gas-phase dissociation CH3CHFCH3 → iPr + F, parent molecule: 2-fluoropropane by CCSD(T)//ωB97X-D3(BJ) (remark: not checked against measurements) -> bond dissociation energy at 0 K 4.89 eV
gas-phase Mo(C$_{6}$H$_{6}$)(CO)$_{3}$ fragmentation yielding Mo(C$_{6}$H$_{6}$)(CO)$_{2}$ and CO by PBE0-D3(BJ)//ωB97X-D3(BJ) (remark: not checked against measurements) -> bond dissociation energy at 0 K 2.36 eV
gas-phase Co(CO)$_{2}$(NO) fragmentation yielding Co(CO)(NO) and CO by PBE0-D3(BJ)//ωB97X-D3(BJ) (remark: not checked against measurements) -> bond dissociation energy at 0 K 1.45 eV
gas-phase CF$_{3}$OCH$_{3}$ fragmentation yielding CF$_{3}$O and CH$_{3}$, parent molecule: methyl trifluoromethyl ether by ωB97M-V//ωB97X-D3(BJ) (remark: not checked against measurements) -> bond dissociation energy at 0 K 4.11 eV
reaction OsOCl$_{2}$(g) → OsOCl(g) + Cl(g) by ωB97M-V//ωB97X-D3(BJ) (remark: not checked against measurements; includes a large, rough spin-orbit shift) -> bond dissociation energy at 0 K 3.71 eV
gas-phase dissociation Ir(acac)(chd) → Ir(chd) + acac, acac: acetylacetonato, chd: 1,3-cyclohexadiene by ωB97M-V//ωB97X-D3(BJ) (remark: not checked against measurements) -> bond dissociation energy at 0 K 5.23 eV
the gas-phase dissociation CrO2H(OiPr) → Cr(O)H(OiPr) + O by B2GP-PLYP-D3(BJ)//ωB97X-D3(BJ) (remark: not checked against measurements; the double hybrid and the other functionals disagree; spin-contaminated) -> bond dissociation energy at 0 K 6.14 eV
gas-phase dissociation La(vinyl)Cl2 → La(vinyl)Cl + Cl by CCSD(T)//ωB97X-D3(BJ) (remark: not checked against measurements) -> bond dissociation energy at 0 K 5.30 eV
dissociation of gaseous B$_{2}$Br$_{4}$ into two BBr$_{2}$ fragments, parent molecule: diboron tetrabromide by r²SCAN-D4//ωB97X-D3(BJ) (remark: not checked against measurements) -> bond dissociation energy at 0 K 3.96 eV
reaction GeH$_{3}$(NCO)(g) → GeH$_{2}$(NCO)(g) + H(g) by ωB97M-V//ωB97X-D3(BJ) (remark: not checked against measurements) -> bond dissociation energy at 0 K 3.49 eV
gas-phase dissociation GaMe(NMe3) → Ga(NMe3) + CH3 by B2GP-PLYP-D3(BJ)//ωB97X-D3(BJ) (remark: not checked against measurements) -> bond dissociation energy at 0 K 2.59 eV
the gas-phase dissociation RhOI → RhI + O by B2GP-PLYP-D3(BJ)//ωB97X-D3(BJ) (remark: not checked against measurements) -> bond dissociation energy at 0 K 4.03 eV
gas-phase dissociation SiF2(NHMe) → SiF(NHMe) + F by r²SCAN-D4//ωB97X-D3(BJ) (remark: not checked against measurements) -> bond dissociation energy at 0 K 4.74 eV
gas-phase dissociation HfCl3(acac) → HfCl3 + acac, acac: acetylacetonato by B2GP-PLYP-D3(BJ)//ωB97X-D3(BJ) (remark: not checked against measurements) -> bond dissociation energy at 0 K 5.80 eV
gas-phase dissociation SiMe2F2 → SiMe2F + F by r²SCAN-D4//ωB97X-D3(BJ) (remark: not checked against measurements) -> bond dissociation energy at 0 K 6.86 eV
the gas-phase dissociation InH2(AsH3) → InH(AsH3) + H by B2GP-PLYP-D3(BJ)//ωB97X-D3(BJ) (remark: not checked against measurements) -> bond dissociation energy at 0 K 1.41 eV
gas-phase dissociation SiCpCl2 → SiCpCl + Cl by PBE0-D3(BJ)//ωB97X-D3(BJ) (remark: not checked against measurements) -> bond dissociation energy at 0 K 2.62 eV
reaction SnF$_{2}$Br(g) → SnF$_{2}$(g) + Br(g) by r²SCAN-D4//ωB97X-D3(BJ) (remark: not checked against measurements) -> bond dissociation energy at 0 K 1.32 eV
gas-phase dissociation ZnMe(O2CH) → ZnMe + O2CH by CCSD(T)//ωB97X-D3(BJ) (remark: not checked against measurements) -> bond dissociation energy at 0 K 4.93 eV
gas-phase dissociation Ir(iPr-amd)(CO)2 → Ir(CO)2 + iPr-amd, iPr-amd: N,N'-diisopropylacetamidinato by r²SCAN-D4//ωB97X-D3(BJ) (remark: not checked against measurements) -> bond dissociation energy at 0 K 4.52 eV
the gas-phase dissociation AlMe2(O2CH) → AlMe2 + O2CH by CCSD(T)//ωB97X-D3(BJ) (remark: not checked against measurements) -> bond dissociation energy at 0 K 6.18 eV
reaction SiF$_{2}$(NH$_{3}$)(g) → SiF(NH$_{3}$)(g) + F(g) by B2GP-PLYP-D3(BJ)//ωB97X-D3(BJ) (remark: not checked against measurements) -> bond dissociation energy at 0 K 6.44 eV
reaction ReF$_{4}$(g) → ReF$_{3}$(g) + F(g) by CCSD(T)//ωB97X-D3(BJ) (remark: not checked against measurements) -> bond dissociation energy at 0 K 4.61 eV
the gas-phase dissociation TaCl2(NMe2) → TaCl(NMe2) + Cl by r²SCAN-D4//ωB97X-D3(BJ) (remark: not checked against measurements; a ground state's spin is unsure) -> bond dissociation energy at 0 K 4.92 eV
the gas-phase dissociation MnF → Mn + F by B2GP-PLYP-D3(BJ)//ωB97X-D3(BJ) (remark: not checked against measurements) -> bond dissociation energy at 0 K 4.50 eV
gas-phase InH(NH$_{2}$) fragmentation yielding InH and NH$_{2}$ by ωB97M-V//ωB97X-D3(BJ) (remark: not checked against measurements) -> bond dissociation energy at 0 K 1.65 eV
reaction ScI$_{2}$(g) → ScI(g) + I(g) by B2GP-PLYP-D3(BJ)//ωB97X-D3(BJ) (remark: not checked against measurements; a ground state's spin is unsure) -> bond dissociation energy at 0 K 3.72 eV
the gas-phase dissociation V(O)Me → VO + CH3 by B2GP-PLYP-D3(BJ)//ωB97X-D3(BJ) (remark: not checked against measurements) -> bond dissociation energy at 0 K 2.24 eV
gas-phase dissociation BCl(NMe3) → BCl + NMe3 by r²SCAN-D4//ωB97X-D3(BJ) (remark: not checked against measurements) -> bond dissociation energy at 0 K 0.63 eV
the gas-phase dissociation SiFClBr2 → SiFBr2 + Cl by ωB97M-V//ωB97X-D3(BJ) (remark: not checked against measurements) -> bond dissociation energy at 0 K 4.75 eV
gas-phase dissociation SnMe(CF3) → Sn(CF3) + CH3 by PBE0-D3(BJ)//ωB97X-D3(BJ) (remark: not checked against measurements) -> bond dissociation energy at 0 K 2.36 eV
gas-phase dissociation BMe2I → BMeI + CH3 by B2GP-PLYP-D3(BJ)//ωB97X-D3(BJ) (remark: not checked against measurements) -> bond dissociation energy at 0 K 4.35 eV